DFT results

Within r²SCAN+U, Ag<sub>4</sub>Mn<sub>3</sub>O<sub>8</sub> (P4<sub>3</sub>32) is found to have an E<sub>form</sub> of -1.2 eV atom⁻¹.

Within DFT-r2SCAN, KCuFe<sub>2</sub>O<sub>4</sub> (C2) is found to have an E<sub>form</sub> of -1.5 eV atom⁻¹.

Within r²SCAN+rVV10, Tl<sub>4</sub>GeTe<sub>3</sub> (I4/mcm) is found to have an E<sub>form</sub> of -0.2 eV atom⁻¹.

Within DFT-PBE, KFeO(SeO3) (P1) is found to have an E<sub>form</sub> of -1.2 eV atom⁻¹.